formula & space group & theory & remark & result \\
\hline
RbSrBi & P4/nmm & WC & without LO-TO splitting & highest phonon wavenumber at q = 0 (without LO–TO splitting) 129 cm⁻¹ \\
ordered Ca₃Si₀.₅Ge₀.₅O & Imm2 & GGA-PBEsol & - & enthalpy of formation -1.59 eV/atom \\